Simulation summary

[vdW-DF-cx] Hg2Cd (R3m): volume = 23 Å³/atom
[r²SCAN] BaTaO3 (Pm-3m), (110) surface: workfunction = 3.2 eV